compound  space group  theory  result
monoclinic RbLiTlI₃  P2₁/m, no. 11  r2SCAN+rVV10  mean Bader charge on rubidium atoms 0.83 e; mean Bader charge on lithium atoms 0.89 e; mean Bader charge on thallium atoms 0.57 e; mean Bader charge on iodine atoms -0.77 e
tetragonal Ni₄RhAl₅  P4/mmm, no. 123  r2SCAN meta-GGA  mean Bader charge on nickel atoms -1.84 e; mean Bader charge on rhodium atoms -2.21 e; mean Bader charge on aluminum atoms 1.91 e
tetragonal SrPbF₄  P4/mmm, no. 123  r2SCAN meta-GGA  mean Bader charge on strontium atoms 1.73 e; mean Bader charge on lead atoms 1.62 e; mean Bader charge on fluorine atoms -0.84 e
C11H16ClNO3  P-1  r2SCAN+rVV10  mean Bader charge on carbon atoms 0.14 e; mean Bader charge on hydrogen atoms 0.27 e; mean Bader charge on oxygen atoms -1.25 e; mean Bader charge on nitrogen atoms -1.38 e; mean Bader charge on chlorine atoms -0.76 e
Zn2InGaCl6  C2/c  r2SCAN+rVV10  mean Bader charge on zinc atoms 1.17 e; mean Bader charge on indium atoms 0.82 e; mean Bader charge on gallium atoms 0.78 e; mean Bader charge on chlorine atoms -0.66 e
monoclinic K₃Po₂  C2/c, no. 15  r2SCAN+rVV10  mean Bader charge on potassium atoms 0.76 e; mean Bader charge on polonium atoms -1.14 e
cubic ZrRh  Pm3̄m, no. 221  r2SCAN meta-GGA  mean Bader charge on zirconium atoms 1.58 e; mean Bader charge on rhodium atoms -1.58 e
orthorhombic YSnGe  Cmcm, no. 63  r2SCAN meta-GGA  mean Bader charge on yttrium atoms 1.61 e; mean Bader charge on tin atoms -0.54 e; mean Bader charge on germanium atoms -1.07 e
BaCoRhGe2  I-4m2  r2SCAN meta-GGA  mean Bader charge on barium atoms 1.28 e; mean Bader charge on cobalt atoms -0.08 e; mean Bader charge on rhodium atoms -0.66 e; mean Bader charge on germanium atoms -0.27 e
tetragonal MgNi₃Zn₄  P4/mmm, no. 123  r2SCAN meta-GGA  mean Bader charge on magnesium atoms 1.58 e; mean Bader charge on nickel atoms -0.44 e; mean Bader charge on zinc atoms -0.07 e
cubic Fr₂YInCl₆  Fm3̄m, no. 225  r2SCAN+rVV10  mean Bader charge on francium atoms 0.91 e; mean Bader charge on yttrium atoms 2.16 e; mean Bader charge on indium atoms 0.82 e; mean Bader charge on chlorine atoms -0.80 e
BaNiIrGe2  I-4m2  r2SCAN meta-GGA  mean Bader charge on barium atoms 1.28 e; mean Bader charge on nickel atoms -0.04 e; mean Bader charge on iridium atoms -0.89 e; mean Bader charge on germanium atoms -0.18 e
monoclinic Na₂HAsO₄  P2₁, no. 4  r2SCAN meta-GGA  mean Bader charge on sodium atoms 0.89 e; mean Bader charge on hydrogen atoms 0.64 e; mean Bader charge on arsenic atoms 2.78 e; mean Bader charge on oxygen atoms -1.30 e
monoclinic RbFeCrF₆  C2, no. 5  r2SCAN+U  mean Bader charge on rubidium atoms 0.94 e; mean Bader charge on iron atoms 1.60 e; mean Bader charge on chromium atoms 2.05 e; mean Bader charge on fluorine atoms -0.76 e
tetragonal VCo₄Al₅  P4/mmm, no. 123  r2SCAN meta-GGA  mean Bader charge on vanadium atoms 0.21 e; mean Bader charge on cobalt atoms -2.15 e; mean Bader charge on aluminum atoms 1.68 e
tetragonal Zr₂InGa₂  P4/mbm, no. 127  r2SCAN meta-GGA  mean Bader charge on zirconium atoms 1.32 e; mean Bader charge on indium atoms -0.35 e; mean Bader charge on gallium atoms -1.15 e